{"formula": "α-cristobalite SiO₂(101) surface with 4.9 single silanol groups per nm²", "case": "band of the O-H stretch of OH bonded to La (one mode per cell) at the reacting site after the step La-O-H* + HfCl4 → La-O-HfCl3* + HCl (earlier: LaCp3 binds at O-H and loses Cp as CpH, then H2O replaces the grafted group's Cp with OH, releasing CpH (twice)), 1.6 nm² cell", "xc": "r2SCAN+rVV10", "remark": "not checked against measurements; the product may have lower forms", "IR intensity per cell from the dynamic dipole normal to the surface [km/mol]": 27}
{"formula": "monoclinic Ga₂O₃", "case": "Li–F complex (Li_Ga–F_O), charge 0, spin 1/2, on the Ga site with 4 O at a mean 1.84 Å and the O site with 3 Ga at a mean 1.91 Å, about C1 symmetry, nucleus: Ga with 4 O at 1.82 to 1.89 Å, 1.89 Å from the atom with the most spin", "xc": "HSE06", "remark": "the isotropic part lacks core polarization", "smallest-magnitude principal value of the ⁶⁹Ga hyperfine tensor [MHz]": -78.5, "⁶⁹Ga A-tensor eigenvalue of intermediate magnitude [MHz]": -81.4, "principal value of A(⁶⁹Ga) with the greatest magnitude [MHz]": -83.8}
{"formula": "CdTe", "case": "Te-site Sb", "xc": "HSE06", "remark": "spin-orbit coupling matters here, and is left out; not checked against measurements", "(0/1-) CTL above the VBM [eV]": 0.42, "(0/1-) CTL below the CBM [eV]": 1.16, "measured": "CdTe (F-43m): defect level above the valence band = 103 meV (single crystal, for Sb, acceptor, Sb on Te site, temperature-dependent Hall)"}
{"formula": "alpha-Al₂O₃", "sg": "R3̄c, no. 167", "case": "Mg–Cl complex (Mg_Al–Cl_O), charge +1, spin 1/2, about C1 symmetry, nucleus: Cl with 3 Al at 2.13 to 2.26 Å and 1 Mg at 2.32 Å, part of the defect, 2.75 Å from the atom with the most spin", "xc": "HSE06", "remark": "this charge is never the stable one", "quadrupolar coupling constant CQ of chlorine-35 [MHz]": 14.7, "η": 0.87, "site spin magnetisation (Voronoi-cell integration) [electrons]": 0.006, "atomic p spin population ρp (PAW sphere) [electrons]": 0.006}
{"formula": "RuAl(110) slab, initially bare, with Cl surface coverage of 12.0 atoms per square nanometre", "case": "reaction 1/2 Cl2(g) → Cl(surface), 1.00 nm² cell", "xc": "rev-vdW-DF2//r2SCAN+rVV10", "remark": "r2SCAN+rVV10 missed its lab check; a rebuilt layer, which a real surface needn't reach; r2SCAN+rVV10's magnetism here may be an artefact", "mean ΔE_rxn from 8.0 nm⁻² up to this coverage [eV]": -1.57}
{"formula": "Ga-Zn-O in the amorphous phase (Ga:Zn at. ratio 1:2)", "case": "O atom (bonded to 1 Ga and 2 Zn; 2.86 Å from the defect) at an O vacancy (charge +2; the missing O was bonded to 1 Ga and 3 Zn; nearest metals Zn at 2.1 Å, Zn at 2.3 Å, Zn at 2.5 Å, Ga at 3.1 Å and Zn at 3.3 Å)", "xc": "r2SCAN", "remark": "such values missed their lab check; a learned potential made the glass; includes a lasting rearrangement of the glass", "C_Q(¹⁷O) [MHz]": 5.91, "quadrupole asymmetry parameter η": 0.11}
{"formula": "polar orthorhombic (Pca21) Hf0.5Zr0.5O2 with Zn on 3.12% of the cation sites and compensating vacancies on 1.56% of the O sites", "case": "(001) film at -2% biaxial strain, one quasi-random Zr16Hf15ZnO63 cell, uniform polarization reversal through the tetragonal structure", "xc": "LDA", "remark": "the same calculation in r2SCAN+rVV10 missed its lab check; real films switch at far lower fields", "forward intrinsic coercive field (maximum-slope estimate from the switching path) [MV/cm]": 10.8, "theoretical intrinsic coercivity from the steepest slope of the polarization-reversal path, backward [MV/cm]": 9.2}
{"formula": "entrance-channel complex of the gas-phase SiBr₂(OH)₂ + H₂O → SiBr(OH)₃ + HBr protolysis", "case": "singlet", "xc": "ωB97X-D3(BJ)", "distance between the H and Br atoms that become bonded in the reaction [Å]": 3.14, "MBO of the H–Br bond that forms in the reaction": 0.00}
{"formula": "cubic diamond (C)", "case": "O–As complex (O_C–As_C), charge +1, Cs symmetry, atom: the defect's O, with 2 C and 1 As as neighbours", "xc": "r2SCAN", "single-atom spring constant k_max along the stiffest direction with all other atoms clamped [eV/Å²]": 45.0, "intermediate principal value of the onsite force-constant tensor Φii (all other atoms clamped) [eV/Å²]": 40.4, "smallest eigenvalue of the on-site force-constant matrix with all other atoms held fixed [eV/Å²]": 14.2}
{"formula": "wurtzite AlN with Li on 12.5% of the cation sites and Ta on 12.5% of the cation sites", "case": "stress-free, one quasi-random Al36Li6Ta6N48 cell, lowest unconstrained path found for polarization reversal in 48 formula units", "xc": "HSE06 on r2SCAN+rVV10 geometries", "calculated band-gap energy (at the transition state) [eV]": 1.1}
{"formula": "the reaction WCl5* → WCl4* + Cl* on Si-terminated tetragonal WSi2(112) precovered with 5.6 I per nm²", "case": "1.24 nm² cell", "xc": "harmonic transition-state theory on RPBE//rev-vdW-DF2", "remark": "the layer has a lower arrangement that the search missed; the surface itself rearranges; the layer rearranges into a higher form than its reference, and a lower one may exist; may include a further rebuilding of the surface; any barrier to entering the layer is left out; may be too fast, as any rise to the separated fragments isn't counted", "log₁₀ of the reaction probability per gas-surface collision at 300 °C, without blocking by the layer": -17.3}
{"formula": "gaseous MgCl(OtBu)", "case": "name: (tert-butoxo)chloromagnesium", "xc": "CCSD(T)//ωB97X-D3(BJ)", "remark": "not checked against measurements", "ionisation energy (vertical) [eV]": 9.72, "adiabatic ionization energy [eV]": 9.19, "EA_v [eV]": 0.23, "electron affinity E(optimized neutral) − E(optimized anion) [eV]": 0.75, "vertical detachment energy of the anion [eV]": 1.65}